DFT results

With harmonic transition-state theory on optB88-vdW//rev-vdW-DF2, we obtain for cyclopentadienyl formation on Ir(100) via cyclo[CH(O)CHCHCHCH]* → C5H5* + O* (remark: the same calculation in rev-vdW-DF2 missed its lab check on barriers) a decadic logarithm of the forward rate coefficient in s⁻¹ at 200 °C of 7.5, a decadic logarithm of the forward rate coefficient in s⁻¹ at 300 °C of 8.5, a decadic logarithm of the forward rate coefficient in s⁻¹ at 400 °C of 9.2 and a 300 °C reverse rate constant per site at unit coverages, log10(k/s⁻¹) of 0.3.
Calculations on a missing N atom complexed with a substitutional S impurity at the N site in theta-tantalum nitride (in the lowest-lying minimum on its diffusion path) with DFT-PBEsol (remark: a rival form or path lies close; not checked against measurements) yield a relaxation volume of 8.8 Å³.
Calculations on the reaction Si₂H₆* + I* → SiH₃SiH₂* + HI* on Mo/Si-terminated tetragonal MoSi₂(110) with harmonic transition-state theory on optB88-vdW//rev-vdW-DF2 (remark: the same calculation in rev-vdW-DF2 missed its lab check on barriers; an adsorbate has partly split) yield a log10 of the forward rate constant in s⁻¹ at 200 °C, per site at unit coverages of 1.4, a log10 of the forward rate constant in s⁻¹ at 300 °C, per site at unit coverages of 3.4, a log10 of the forward rate constant in s⁻¹ at 400 °C, per site at unit coverages of 4.8 and a 300 °C reverse rate constant per site at unit coverages, log10(k/s⁻¹) of 11.4.
Calculations on an F atom (in F5W; bonded to W; F-W 1.89 Å) of the adsorbed product of the step O-H* + WF6 → O-WF5* + HF on hydroxylated bixbyite In2O3(111), with 3.4 bridging OH per nm² (coverage 0.56 per nm²) with r2SCAN on r2SCAN+rVV10 geometries (remark: the product may have lower forms; less sure, as electrons probably drifted into a level that the hole pulls down) yield an atoms-in-molecules (AIM) charge on F with the core vacancy present and its charge counted of 0.04 e and a gain in QTAIM electron population of the adsorbate due to the core hole (exaggerates the charge transfer) of 0.33.
With DFT-PBEsol, we obtain for Mn diffusion along the coincidence interface of Cu(111) with β-Si₃N₄(0001) (surface cell ratio 9:1, misorientation 0°, ε1 = -0.3% and ε2 = -0.3% in Si₃N₄) (remark: the same calculation in r2SCAN missed its lab check; an idealized interface) a solute segregation energy from the preferred site in bulk copper (negative for binding) of -0.43 eV.
Calculations on an O atom (bonded to 2 In and 2 Zn; 3.20 Å from the defect) at interstitial H (charge -1; as H on metal; nearest metals Zn at 1.6 Å, Zn at 1.9 Å, In at 2.2 Å, Zn at 3.0 Å and Zn at 3.1 Å) in amorphous ternary oxide containing indium and zinc in a mole ratio of 1 to 3 with DFT-r2SCAN (remark: not checked against measurements; a learned potential made the glass; usually not the lowest form at this charge; without the cell's charged background, about 0.2 eV higher per unit of positive charge; with the core hole its sign may differ) yield an initial-state O 1s core-level binding energy shift relative to the O average in the defect-free film of 0.01 eV and an O 1s BE shift (initial state only, same atom, defective minus pristine) of -0.14 eV.
Calculations on randomly placed Zn atoms on Al sites in scandium trialuminide (Pm3̄m) (5.8 defects per 100 lattice sites, i.e. 8% of the Al sublattice) with DFT-PBEsol yield a typical Zn–Zn nearest-neighbor distance of 3.26 Å, a typical nearest-neighbor distance from Zn to Sc of 2.88 Å, a typical nearest-neighbor distance from Zn to Al of 2.83 Å, a typical Sc–Sc nearest-neighbor distance of 4.05 Å, a typical nearest-neighbor distance from Sc to Al of 2.87 Å and a typical Al–Al nearest-neighbor distance of 2.86 Å.
Calculations on a substitutional Zr impurity at the Hf site complexed with a substitutional Si impurity at the Hf site in monoclinic hafnium oxide (P2₁/c) (charge -1, spin 1/2, about C1 symmetry, nucleus: O with 3 Hf at 2.05 to 2.15 Å, 2.75 Å from the atom with the most spin) with DFT-HSE06 yield a ¹⁷O isotropic hyperfine coupling constant of -29.6 MHz, an anisotropic part b of the ¹⁷O hyperfine interaction (A∥ = a_iso + 2b) of -2.95 MHz, an electric quadrupole interaction constant eQV_zz/h of O-17 of -0.85 MHz, a nuclear quadrupole coupling asymmetry η of 0.45, a Voronoi atomic spin population ρ of 0.036 electrons and a s-projected spin magnetization within the atom's PAW sphere of 0.003 electrons.